Calculated properties

At the r2SCAN meta-GGA level, MgPd3HgIn (P4mm) shows a discrepancy between the Pd d states below E_F and those of Cu of 0.07 eV.